{"compound": "PbNd3N", "space_group": "Pm-3m, #221", "method": "GGA-PBEsol", "E_f [eV per atom]": -1.03}
{"compound": "TlLi2PBr6", "space_group": "R-3, #148", "method": "GAM", "lowest zone-center optical phonon frequency (negative if imaginary) [cm⁻¹]": -102.9}
{"compound": "In5Sb3S3", "space_group": "Pmm2, #25", "method": "r²SCAN", "E_f [eV per atom]": -0.41}
{"compound": "Co3Ta", "space_group": "Fmmm, #69", "method": "r²SCAN", "net magnetization [μB per atom]": 0.74}